Simulation summary

## WVN2 (space group P4/mmm)
DFT-PBE results
remark: doubtful
lowest Γ-point phonon frequency excluding acoustic modes (imaginary reported as negative): -317.2 cm^-1

## Fe3CoPdNi (space group P4mm)
PET-OMat-S (machine-learned potential) results
lowest Γ-point phonon frequency excluding acoustic modes (imaginary reported as negative): 113.6 cm^-1